## CdHg2Zn2Se5(100) surface in Imm2, film 8.3 angstroms in thickness
HISS results
calculated band gap: 1.99 eV

## K6AsBi in P-6m2
HSE06 results
calculated band gap: 0.52 eV

## AgCu9 in Cmmm
HSE06 results
calculated band gap: 0.00 eV

## Mn2Fe(100) surface in C2/m, film 17.3 angstroms in thickness
HISS results
calculated band gap: 0.00 eV

## K3Na3AsP2H3 in R3
DD-RSH-CAM results
calculated band gap: 2.17 eV

## BaCa2Mg, (110) film, about 12 Å thick (on the ordered crystal's own axes), with La for the outermost Ca
HSE06 results
calculated band gap: 0.00 eV

## AlIn2Se3 in P1
GW (G0W0 from r2SCAN) results
calculated band gap: 2.15 eV

## MnFe2Ni3(101) surface in P4/mmm, film 7.2 angstroms in thickness
r2SCAN results
calculated band gap: 0.00 eV

## BaAg2Al(10-10) surface in P63/mmc, film 7.9 angstroms in thickness
HSE06 results
calculated band gap: 0.00 eV

## Zr3S(010) surface in Cmcm, film 5.0 angstroms in thickness
HSE06 results
calculated band gap: 0.00 eV

## V5Mo4(110) surface in I4/mmm, film 19.3 angstroms in thickness
PBEsol results
calculated band gap: 0.00 eV

## Ti3Bi in I4/mcm
r2SCAN+D3(BJ)+SOC results
calculated band gap: 0.00 eV
experimental value: Ti3Bi (phase not stated): band gap = 0 eV (a metal, no gap)

## K2RuOsO2Cl8 in P-1
LDA results
calculated band gap: 0.00 eV

## Ti4Pd in I4/mmm
HSE06 results
calculated band gap: 0.00 eV

## Sc2Pd2Ag in P4/mbm
r2SCAN+SOC results
calculated band gap: 0.00 eV

## Fe2Pd8Au, (001) thin film, about 12 Å thick, orientation given in the ordered crystal's axes, with nickel in place of the outermost palladium
HSE12s results
calculated band gap: 0.00 eV

## RuCoNiAl, (100) thin film, ~7 Å thick
HSE06 results
calculated band gap: 0.00 eV

## ScMn2Ga4(101) surface in I4/mmm, film 11.9 angstroms in thickness
PBEsol+DMFT results
calculated band gap: 0.00 eV

## Tl6AsPO8 in P3
r2SCAN results
calculated band gap: 2.87 eV

## Y4ZnGa3 in Imm2
r2SCAN+rVV10 results
calculated band gap: 0.00 eV

## W2Cr in I4/mmm, (101) surface, 11.6 Å film
HSEsol results
calculated band gap: 0.00 eV

## Ti3Ga in Pmmn
r2SCAN results
calculated band gap: 0.00 eV

## BeCd2SeTe2(100) surface in Imm2, film 8.4 angstroms in thickness
HSE06 results
calculated band gap: 2.25 eV

## SrMnF6(11-20) surface in R-3m, film 7.1 angstroms in thickness
PBEsol+U results
calculated band gap: 2.95 eV